Task: estimate the r2SCAN+rVV10 result for Mg-doped zincblende AlN (12.5% cation substitution) with charge-compensating vacancies on 4.17% of the N sites (stress-free, Al₄₂Mg₆N₄₆ SQS supercell, one configuration).
Answer: volume per cation site 21.61 Å³

Task: estimate the HSE06 on r2SCAN geometries result for a Zn atom (bonded to 4 O; 3.10 Å from the defect) at interstitial H (charge -1; as a hydroxyl; nearest metals Zn at 2.5 Å, In at 2.8 Å, Zn at 2.9 Å, Zn at 3.1 Å and In at 3.1 Å) in amorphous In-Zn oxide (In:Zn = 1:2) (remark: such values missed their lab check; a learned potential made the glass; it may ionize in a larger cell; metals trap two of the electrons, and in HSE06 such forms are almost never as stable as charge +1).
Answer: quadrupole coupling C_Q of ⁶⁷Zn -16.7 MHz